{"formula": "BaBPF10", "sg": "P-62m", "case": "+1% biaxial strain parallel to (0001)", "xc": "PBE", "strain energy [meV/atom]": 0.311, "average in-plane stress (tensile positive) [GPa]": 0.362}
{"formula": "In2Sb2Se3Te3", "sg": "Imm2", "case": "under uniaxial strain of -1% in the [001] direction", "xc": "PBEsol", "strain energy [meV/atom]": 0.302, "applied uniaxial stress (σ > 0 for tension) [GPa]": -0.398}
{"formula": "Sc2GaAlO6", "sg": "R3", "case": "+2.25% shear strain between [0001] and [1-100]", "xc": "MACE-MPA-0 (machine-learned potential)", "strain energy [meV/atom]": 1.435, "τ [GPa]": 1.913}
{"formula": "NiAuIn2", "sg": "P2/m", "case": "+0.75% biaxial strain parallel to (100)", "xc": "PET-OMat-S (machine-learned potential)", "strain energy [meV/atom]": 0.779, "average in-plane stress (tensile positive) [GPa]": 0.802}
{"formula": "CdHgSSe", "sg": "R3m", "case": "under uniaxial strain of -1% in the [0001] direction", "xc": "PBE", "strain energy [meV/atom]": 0.531, "applied uniaxial stress (σ > 0 for tension) [GPa]": -0.576}
{"formula": "In2ScGaO6", "sg": "R3", "case": "-2.4% [11-20] uniaxial strain, lateral dimensions fixed", "xc": "PBE", "remark": "doubtful", "strain energy [meV/atom]": 6.809}
{"formula": "Sn4S5Se3", "sg": "R3m", "case": "under uniaxial strain of -2.25% in the [1-100] direction", "xc": "PBEsol", "strain energy [meV/atom]": 2.714, "applied uniaxial stress (σ > 0 for tension) [GPa]": -1.547}
{"formula": "TiPtSe2Te2", "sg": "P3m1", "case": "+0.75% biaxial strain parallel to (0001)", "xc": "PBE+D3(BJ)", "strain energy [meV/atom]": 1.060, "average in-plane stress (tensile positive) [GPa]": 0.952}
{"formula": "wurtzite GaSb", "sg": "P63mc", "case": "+2.4% biaxial strain in the (0001) plane", "xc": "PBEsol", "strain energy [meV/atom]": 10.60, "average in-plane stress (tensile positive) [GPa]": 2.442}
{"formula": "EuPb3", "sg": "P4/mmm", "case": "+5.4% shear strain between [110] and [001]", "xc": "MACE-MPA-0 (machine-learned potential)", "strain energy [meV/atom]": 6.132, "τ [GPa]": 1.195}
{"formula": "GeSiN2O", "sg": "P21", "case": "+2% [010] uniaxial strain, lateral dimensions fixed", "xc": "PBE", "strain energy [meV/atom]": 3.965, "applied uniaxial stress (σ > 0 for tension) [GPa]": 5.231}
{"formula": "LiRuN", "sg": "P63mc", "case": "+1.6% biaxial strain parallel to (0001)", "xc": "PBEsol", "strain energy [meV/atom]": 8.596, "average in-plane stress (tensile positive) [GPa]": 6.929}
{"formula": "GeSiO4", "sg": "I41md", "case": "under uniaxial strain of -1% in the [110] direction", "xc": "rigid-ion Morse (force field)", "strain energy [meV/atom]": 0.976, "applied uniaxial stress (σ > 0 for tension) [GPa]": -3.511}
{"formula": "Na2Sr2CS", "sg": "P-6", "case": "under uniaxial strain of -1.5% in the [0001] direction", "xc": "PBEsol", "strain energy [meV/atom]": 1.026, "applied uniaxial stress (σ > 0 for tension) [GPa]": -1.000}
{"formula": "Ge7Si", "sg": "Pmm2", "case": "-3% biaxial strain in the (100) plane", "xc": "PBEsol", "strain energy [meV/atom]": 21.68, "average in-plane stress (tensile positive) [GPa]": -5.072}
{"formula": "MoSSe", "sg": "P-6m2", "case": "-2.4% [1-100] uniaxial strain, lateral dimensions fixed", "xc": "GFN1-xTB (tight binding)", "remark": "doubtful: it relaxed to a cell whose proportions differ from the given one's by over 8%", "strain energy [meV/atom]": 4.928, "applied uniaxial stress (σ > 0 for tension) [GPa]": -3.575}